We ran PET-OMat-S (machine-learned potential) on a 2D sheet of Mo₃Te₅Se (remark: doubtful: the cell and its end members may not have kept one structure) and found that its E_mix (reference: MoTe₂ and MoSe₂ sheets of the same type) is 6.961 meV atom⁻¹.